Simulation summary

With AMSET without the carriers' screening of phonons (r2SCAN's bands fitted to HSE06's, with spin-orbit coupling), we obtain for Cd₄Sb₃As in P2₁ (temperature: 600, bands: hse06, carriers: electrons, doping: 19) a Seebeck coefficient calculated with AMSET at 600 K and an electron concentration of 10¹⁹ cm⁻³ of -282 μV/K, a (S²σ)_max (n-type, T = 600 K, AMSET) of 36.2 μW/(cm K²), an AMSET power factor at 600 K and optimal electron doping along the most favourable axis of 39.4 μW/(cm K²), a ratio of the maximum n-type power factor along the best axis to the worst-axis power factor at the same carrier concentration (AMSET, 600 K) of 1.2 and a peak n-type ZT at 600 K with an assumed lattice thermal conductivity of 1.11.
With AMSET without the carriers' screening of phonons (r2SCAN's bands fitted to HSE06's, with spin-orbit coupling), we obtain for MgPb₄Se₅ in I4 (temperature: 600, bands: hse06, carriers: electrons, doping: 19) a Seebeck coefficient calculated with AMSET at 600 K and an electron concentration of 10¹⁹ cm⁻³ of -304 μV/K, a (S²σ)_max (n-type, T = 600 K, AMSET) of 13.1 μW/(cm K²), an AMSET power factor at 600 K and optimal electron doping along the most favourable axis of 19.1 μW/(cm K²), a ratio of the maximum n-type power factor along the best axis to the worst-axis power factor at the same carrier concentration (AMSET, 600 K) of 1.9 and a peak n-type ZT at 600 K with an assumed lattice thermal conductivity of 0.55.
Calculations on ZnMgTe₃ in Pnma (temperature: 600, bands: hse06, carriers: electrons, doping: 19) with AMSET without the carriers' screening of phonons (r2SCAN's bands fitted to HSE06's, with spin-orbit coupling) yield a Seebeck coefficient calculated with AMSET at 600 K and an electron concentration of 10¹⁹ cm⁻³ of -384 μV/K, a (S²σ)_max (n-type, T = 600 K, AMSET) of 13.6 μW/(cm K²), an AMSET power factor at 600 K and optimal electron doping along the most favourable axis of 17.1 μW/(cm K²), a ratio of the maximum n-type power factor along the best axis to the worst-axis power factor at the same carrier concentration (AMSET, 600 K) of 2.0 and a peak n-type ZT at 600 K with an assumed lattice thermal conductivity of 0.59.
With AMSET without the carriers' screening of phonons (r2SCAN's bands fitted to HSE06's, with spin-orbit coupling), we obtain for Lu₄C₃ in I-43d (temperature: 600, bands: hse06, carriers: electrons, doping: 19) a Seebeck coefficient calculated with AMSET at 600 K and an electron concentration of 10¹⁹ cm⁻³ of -330 μV/K, a (S²σ)_max (n-type, T = 600 K, AMSET) of 11.8 μW/(cm K²), an AMSET power factor at 600 K and optimal electron doping along the most favourable axis of 11.8 μW/(cm K²), a ratio of the maximum n-type power factor along the best axis to the worst-axis power factor at the same carrier concentration (AMSET, 600 K) of 1.0 and a peak n-type ZT at 600 K with an assumed lattice thermal conductivity of 0.52.